{"compound": "La2Pd5Sb3", "space_group": "No. 36", "method": "r2SCAN", "Sb 5s electron count per atom (filled states)": 1.5, "occupied Sb 5s band center relative to the Fermi level [eV]": -9.98, "Sb 5p electron count per atom (filled states)": 3.5, "occupied Sb 5p band center relative to the Fermi level [eV]": -3.34}
{"compound": "Mg5Ag4Al", "space_group": "No. 123", "method": "r2SCAN", "mean Bader basin volume V_Bader of Mg [Å³]": 6.3, "mean Bader basin volume V_Bader of Ag [Å³]": 29.9, "mean Bader basin volume V_Bader of Al [Å³]": 31.0}
{"compound": "YCu2F6", "space_group": "No. 12", "method": "r2SCAN", "saturation magnetic polarisation Js [T]": 0.096, "DOS spin polarization at EF [%]": -100}
{"compound": "Hf2Ta2AlC3", "space_group": "No. 194", "method": "r2SCAN", "closest Ta–C contact distance [Å]": 2.18, "closest Hf–C contact distance [Å]": 2.27, "closest Ta–Al contact distance [Å]": 2.85}